Computed values

[r²SCAN+rVV10] triclinic C17H12N2O in P-1: hole effective mass at 10° from the c axis = 1.8 mₑ, hole effective mass at 8° from the a axis = 2.6 mₑ